First-principles data

MgNi2O4 (space group Imma, orthorhombic) by r2SCAN+U -> mean atomic volume 10 Å3/atom